r²SCAN+rVV10 gives ordered Ba$_{0.2}$Sr$_{0.6}$Ca$_{0.2}$O (I4mm) a theoretical density of 5.00 g/cm^3, a formation energy ΔE$_{cp}$ relative to the most competing phases of 64 meV/atom and an E$_{coh}$ of 5.44 eV atom⁻¹.